With r2SCAN+rVV10, we obtain for the band of the Si-O stretch of OH bonded to Si (mixed with the motion of the slab's own bonds; the higher in wavenumber of 2 such; 2 modes per cell) at the reacting site before the step O-HfCl3* + N2H4 → O-HfCl2(NHNH2)* + HCl (earlier: HfCl4 binds at O-H and loses Cl as HCl) on α-cristobalite SiO$_2$(101) slab bearing 4.9 single silanols (≡Si-OH) per square nanometer of surface (cell covering 1.6 square nanometres) a mean internuclear distance r of the bonds taking part in the stretch of 1.615 Å, a Cartesian spring constant between the bonded atoms along the internuclear axis of 28.7 eV/Å² and a contribution of the assigned motion to the band of 70 %.